crystal, symmetry, case, method, result
Mg2CdZnO4, P-4m2, "Ga substituting for Zn, 1 in 8", MACE-MPA-0 (machine-learned potential), substitution energy -0.79 eV
(110) orthorhombic Bi3LiO4At2 surface, No. 38, 5.9 Å slab, r2SCAN, electron affinity 3.16 eV